GeSi3C6 (space group Cm) by GFN1-xTB (tight binding) (remark: doubtful: it relaxed to a cell whose proportions differ from the given one's by over 8%) → B0 170 GPa
MgTe (space group F-43m) by PBEsol → B0 36 GPa